Simulation summary

r2SCAN+rVV10 gives brannerite-type cadmium metavanadate (C2/m, monoclinic) an energy of formation of -2.34 eV per atom.